## In3Pt2PdMg3 in P-62m, No. 189
r2SCAN results
permittivity at 633 nm (ε1): -17
permittivity at 633 nm (ε2): 17